the first transition state in the aqueous cleavage of the Si-O bond of Si(OH)3-OB(OH)3⁻ (a cluster model of borosilicate glass) by two HF (3 further explicit waters, etchant at 1 mol/L, its parts already together, associative path; at this point: Si-F forms) was studied in ωB97M-V/SMD//B3LYP-D4, where its Si-O Wiberg bond order (bond to the leaving group) equals 0.72, its IAO charge on the central Si atom equals 1.90 e, its IAO partial charge of the leaving oxygen atom equals -0.90 e and its Si-F Wiberg bond order (forming bond) equals 0.25. the second transition state in the aqueous cleavage of the Si-O bond of Si(OH)3-OH by F⁻ (4 further explicit waters, etchant at 1 mol/L, associative path; at this point: Si-O breaks and H transfer) was studied in ωB97M-V/SMD//B3LYP-D4, where its Si-O Wiberg bond order (bond to the leaving group) equals 0.15, its IAO charge on the central Si atom equals 1.95 e and its IAO partial charge of the leaving oxygen atom equals -0.91 e. Within ωB97M-V/SMD//B3LYP-D4, transition state 2 of the Si(OH)2F-OSi(OH)3 + HF2⁻ reaction in aqueous solution (Si–O scission, cluster model of SiO2) (1 further explicit water, etchant at 1 mol/L, associative path; at this point: Si-O breaks and H transfer) is found to have a Si-O Wiberg bond order (bond to the leaving group) of 0.35, an IAO charge on the central Si atom of 1.97 e and an IAO partial charge of the leaving oxygen atom of -0.92 e. the first transition state in the aqueous cleavage of the Si-O bond of Si(OH)2-O in the ring Si(OH)2O(SiH2O) (a cluster model of strained SiO2) by H3PO4 with H3O⁺ (3 further explicit waters, etchant at 1 mol/L, its parts already together, associative path; at this point: Si-O forms) was studied in ωB97M-V/SMD//B3LYP-D4, where its Si-O Wiberg bond order (bond to the leaving group) equals 0.65, its IAO charge on the central Si atom equals 1.92 e, its IAO partial charge of the leaving oxygen atom equals -1.01 e and its Si-O Wiberg bond order (forming bond) equals 0.13.